Simulation summary

1. Br10 Rb1 S2 Ta2 Tl3 (space group Pmm2): vdW-DF3-opt2 (remark: doubtful: it includes the strain energy of another functional's geometry) excess enthalpy over a mechanical mixture of I4mm Tl₂TaSBr₅ and I4mm Rb₂TaSBr₅ 0.619 meV/atom